Crystal  Symmetry  Functional  Remark  Result
Cu2CdSnTe3Se  Cm  r²SCAN+rVV10  -  elastic stiffness C11 87.4 GPa; elastic stiffness C12 28.7 GPa; elastic stiffness C13 46.2 GPa; elastic stiffness C22 88.3 GPa; elastic stiffness C23 45.5 GPa; elastic stiffness C33 71.6 GPa
CeH2CP2O6  C2/m  r²SCAN+U  -  elastic stiffness C11 73.4 GPa; elastic stiffness C12 20.4 GPa; elastic stiffness C13 19.0 GPa; elastic stiffness C22 141 GPa; elastic stiffness C23 35.1 GPa; elastic stiffness C33 83.3 GPa
YCo3O6  C2/m  r²SCAN+U  -  elastic stiffness C11 359 GPa; elastic stiffness C12 96.0 GPa; elastic stiffness C13 89.5 GPa; elastic stiffness C22 367 GPa; elastic stiffness C23 93.5 GPa; elastic stiffness C33 267 GPa
CuBa3Sb2O9  Cmc2_1  r2SCAN  -  elastic stiffness C44 58.7 GPa; elastic stiffness C55 38.2 GPa; elastic stiffness C66 68.8 GPa
Cs3PuO4(OH)2·3H2O  C2/c  r2SCAN  -  elastic stiffness C11 45.5 GPa; elastic stiffness C12 18.8 GPa; elastic stiffness C13 15.4 GPa; elastic stiffness C22 40.5 GPa; elastic stiffness C23 17.4 GPa; elastic stiffness C33 47.5 GPa
Mo2MgO7  P2_1/c  r2SCAN  -  elastic stiffness C44 10.4 GPa; elastic stiffness C55 16.1 GPa; elastic stiffness C66 19.9 GPa; elastic stiffness C15 8.0 GPa; elastic stiffness C25 -0.9 GPa; elastic stiffness C35 1.1 GPa
C4H12AlF5N10  Fdd2  r²SCAN+rVV10  -  elastic stiffness C44 10.4 GPa; elastic stiffness C55 15.3 GPa; elastic stiffness C66 10.7 GPa
AuRhZr  I4mm  r2SCAN  elastically unstable  elastic stiffness C11 164 GPa; elastic stiffness C12 219 GPa; elastic stiffness C13 125 GPa; elastic stiffness C33 240 GPa; elastic stiffness C44 61.7 GPa; elastic stiffness C66 101 GPa
Li2WO4-IV  C2/c  r2SCAN  -  elastic stiffness C46 -1.0 GPa
NbTi15O32  P-4m2  r²SCAN+U  -  elastic stiffness C11 363 GPa; elastic stiffness C12 149 GPa; elastic stiffness C13 147 GPa; elastic stiffness C33 212 GPa; elastic stiffness C44 48.9 GPa; elastic stiffness C66 61.9 GPa
HgTeO3  P-1  r2SCAN  -  elastic stiffness C45 3.5 GPa; elastic stiffness C46 1.3 GPa; elastic stiffness C56 4.0 GPa
ScUO4  P21/c  r²SCAN+U  -  elastic stiffness C11 241 GPa; elastic stiffness C12 128 GPa; elastic stiffness C13 133 GPa; elastic stiffness C22 187 GPa; elastic stiffness C23 137 GPa; elastic stiffness C33 317 GPa
GaZn7La2  P-4m2  r2SCAN  -  elastic stiffness C11 135 GPa; elastic stiffness C12 30.7 GPa; elastic stiffness C13 64.2 GPa; elastic stiffness C33 101 GPa; elastic stiffness C44 50.3 GPa; elastic stiffness C66 31.9 GPa
Rh4Sc5La  P4/mmm  r2SCAN  -  elastic stiffness C11 171 GPa; elastic stiffness C12 73.7 GPa; elastic stiffness C13 58.8 GPa; elastic stiffness C33 115 GPa; elastic stiffness C44 44.5 GPa; elastic stiffness C66 41.1 GPa
Ga4AuPdSc2  Amm2  r2SCAN  -  elastic stiffness C44 45.4 GPa; elastic stiffness C55 71.1 GPa; elastic stiffness C66 81.6 GPa
TiRb3F7  P4/mbm  r2SCAN  -  elastic stiffness C11 34.9 GPa; elastic stiffness C12 26.2 GPa; elastic stiffness C13 22.2 GPa; elastic stiffness C33 55.7 GPa; elastic stiffness C44 21.8 GPa; elastic stiffness C66 18.7 GPa
VZn2O4  Imma  r²SCAN+U  -  elastic stiffness C11 274 GPa; elastic stiffness C12 116 GPa; elastic stiffness C13 146 GPa; elastic stiffness C22 273 GPa; elastic stiffness C23 163 GPa; elastic stiffness C33 238 GPa
RuTeSe  P213  r2SCAN  -  elastic stiffness C11 288 GPa; elastic stiffness C12 52.0 GPa; elastic stiffness C44 75.6 GPa
AuNb2Ti  P4mm  r2SCAN  -  elastic stiffness C11 224 GPa; elastic stiffness C12 149 GPa; elastic stiffness C13 124 GPa; elastic stiffness C33 238 GPa; elastic stiffness C44 47.8 GPa; elastic stiffness C66 52.2 GPa
RbHC4O4Cl6  C2/c  r²SCAN+rVV10  -  elastic stiffness C46 0.0 GPa
IrAsS4  C2/m  r²SCAN+rVV10  -  elastic stiffness C44 75.9 GPa; elastic stiffness C55 46.1 GPa; elastic stiffness C66 26.7 GPa; elastic stiffness C15 -22.9 GPa; elastic stiffness C25 -8.2 GPa; elastic stiffness C35 -60.0 GPa
SnAlZn2Sr  I4mm  r2SCAN  -  elastic stiffness C11 97.5 GPa; elastic stiffness C12 29.8 GPa; elastic stiffness C13 32.9 GPa; elastic stiffness C33 109 GPa; elastic stiffness C44 24.8 GPa; elastic stiffness C66 30.2 GPa
La8Ge5Se  I-4  r2SCAN  -  elastic stiffness C11 98.2 GPa; elastic stiffness C12 34.8 GPa; elastic stiffness C13 31.2 GPa; elastic stiffness C33 95.1 GPa; elastic stiffness C44 23.9 GPa; elastic stiffness C66 23.8 GPa
LiHoP4O12  C2/c  r2SCAN  -  elastic stiffness C44 36.1 GPa; elastic stiffness C55 41.3 GPa; elastic stiffness C66 25.4 GPa; elastic stiffness C15 11.8 GPa; elastic stiffness C25 6.0 GPa; elastic stiffness C35 14.4 GPa